Computed values

DFT-HSE06 gives interstitial Mg in alpha-GeSe [Pnma] (remark: the guest may have taken a host atom's site; this charge state isn't settled) a shortest Mg–Se bond length, q = 0 of 2.47 angstrom.
DD-RSH-CAM predicts that magnesium incorporated on the cadmium sublattice in wurtzite CdSe [P6₃mc, hexagonal] has a shortest Mg–Se bond length, q = 0 of 2.56 angstrom and an off-center displacement of Mg (charge state 0) of 0.01 angstrom.
DD-RSH-CAM predicts that an interstitial magnesium atom in 2H-WSe₂ has a shortest Mg–Se bond length, q = +2 of 2.59 angstrom.